DFT results

According to HSE06-D3(BJ) on r²SCAN+rVV10 geometries, 5L MoSe2 (AbA/CaC/AbA/BcB/CaC) (sites lettered from the bottom, anions in capitals) (remark: not checked against measurements) has an electrostatic potential step (vacuum above minus below) of -96.4 mV and an out-of-plane 2D polarization (positive upward) of -0.854 pC/m.

According to optB86b-vdW, a bilayer of SnSSe (S-Sn-Se from the bottom) in AbC CaB stacking (sites lettered from the bottom, anions in capitals) (remark: not checked against measurements) has an electrostatic potential step (vacuum above minus below) of 656.4 mV.

According to HSE06-D3(BJ) on r²SCAN+rVV10 geometries, a bilayer of MoSiGeN4 (N-Ge-N-Mo-N-Si-N from the bottom) on WSi2N4 in AbBcBbA BcCaCcB stacking (sites lettered from the bottom, anions in capitals, strained to a common lattice) (remark: not checked against measurements) has an electrostatic potential step (vacuum above minus below) of 719.7 mV.

At the HSE06-D3(BJ) on r²SCAN+rVV10 geometries level, a bilayer of GaSe-type Ga2SSe (S-Ga-Ga-Se from the bottom) on PtSe2 in AbC BaaB stacking (sites lettered from the bottom, anions in capitals, strained to a common lattice) (remark: not checked against measurements) shows an electrostatic potential step (vacuum above minus below) of 262.2 mV.

At the HSE06-D3(BJ) on r²SCAN+rVV10 geometries level, a bilayer of GaSe-type GaInS2 (S-In-Ga-S from the bottom) on PtSe2 in AbC BaaB stacking (sites lettered from the bottom, anions in capitals, strained to a common lattice) (remark: not checked against measurements) shows an electrostatic potential step (vacuum above minus below) of 449.8 mV.

According to HSE06-D3(BJ) on r²SCAN+rVV10 geometries, an antiparallel bilayer of MgCl2 on PtSe2 midway between AbC AcB and AbC BaC stacking (sites lettered from the bottom, anions in capitals, strained to a common lattice) (remark: not checked against measurements) has an electrostatic potential step (vacuum above minus below) of 123.8 mV.

At the rev-vdW-DF2 level, an antiparallel ZnBr2/PtSe2 heterobilayer (CdI2-type ZnBr2 on top) in AbC AcB stacking (sites lettered from the bottom, anions in capitals, strained to a common lattice) (remark: not checked against measurements) shows an electrostatic potential step (vacuum above minus below) of 245.9 mV, an interlayer shear mode of rigid layers of 13.7 cm-1 and an interlayer breathing mode of rigid layers of 25.5 cm-1.

At the rev-vdW-DF2 level, monolayer PtSSe on monolayer PtS2, Se-Pt-S from the bottom, in AbC BcA stacking (sites lettered from the bottom, anions in capitals, strained to a common lattice) (remark: not checked against measurements) shows an electrostatic potential step (vacuum above minus below) of -532.7 mV, an interlayer shear mode of rigid layers of 13.6 cm-1 and an interlayer breathing mode of rigid layers of 28.9 cm-1.

According to rev-vdW-DF2, a bilayer of SnSSe (S-Sn-Se from the bottom) on ZrS2 in AbC CbA stacking (sites lettered from the bottom, anions in capitals, strained to a common lattice) (remark: not checked against measurements) has an electrostatic potential step (vacuum above minus below) of 413.4 mV.

According to HSE06-D3(BJ) on r²SCAN+rVV10 geometries, a 6-layer stack of WSe2 in AbA BcB AbA CaC AbA BcB stacking (sites lettered from the bottom, anions in capitals) (remark: not checked against measurements) has an electrostatic potential step (vacuum above minus below) of -44.6 mV and an out-of-plane 2D polarization (positive upward) of -0.395 pC/m.

According to HSE06-D3(BJ) on r²SCAN+rVV10 geometries, a bilayer of GaSe-type Ga2SeTe (Se-Ga-Ga-Te from the bottom) on ZrSe2 in AbC BaaB stacking (sites lettered from the bottom, anions in capitals, strained to a common lattice) (remark: not checked against measurements) has an electrostatic potential step (vacuum above minus below) of 282.0 mV.

According to optB86b-vdW, a bilayer of GaSe-type Ga2SSe (Se-Ga-Ga-S from the bottom) on HfS2 in AbC CbbC stacking (sites lettered from the bottom, anions in capitals, strained to a common lattice) (remark: not checked against measurements) has an electrostatic potential step (vacuum above minus below) of -114.2 mV.

According to rev-vdW-DF2, a bilayer of α-In2Se3-type Al2Te3 (fourfold side down) in AbBcA AcCbA stacking (sites lettered from the bottom, anions in capitals) (remark: not checked against measurements; rough, as the gap is nearly or fully closed) has an electrostatic potential step (vacuum above minus below) of -2068.0 mV.

At the rev-vdW-DF2 level, monolayer SnSSe on monolayer PtSe2, S-Sn-Se from the bottom, in AbC BcA stacking (sites lettered from the bottom, anions in capitals, strained to a common lattice) (remark: not checked against measurements) shows an electrostatic potential step (vacuum above minus below) of 226.6 mV, an interlayer shear mode of rigid layers of 17.2 cm-1 and an interlayer breathing mode of rigid layers of 29.8 cm-1.

At the optB86b-vdW level, a bilayer of PtSSe (Se-Pt-S from the bottom) on H-MoTe2 in AbA BcA stacking (sites lettered from the bottom, anions in capitals, strained to a common lattice) (remark: not checked against measurements) shows an electrostatic potential step (vacuum above minus below) of -958.1 mV, an interlayer shear mode of rigid layers of 17.2 cm-1 and an interlayer breathing mode of rigid layers of 24.9 cm-1.

At the optB86b-vdW level, a bilayer of GaSe-type Ga2SSe (S-Ga-Ga-Se from the bottom) on SnS2 midway between AbC AccA and AbC BaaB stacking (sites lettered from the bottom, anions in capitals, strained to a common lattice) (remark: not checked against measurements) shows an electrostatic potential step (vacuum above minus below) of 300.7 mV.